First-principles data

Within DFT-LDA, Sr2Au2ZnSi5 (Amm2, No. 38) (remark: doubtful) is found to have an excess enthalpy over a mechanical mixture of I4mm SrAuZn3 and I4mm SrAuSi3 of 19.91 meV atom⁻¹.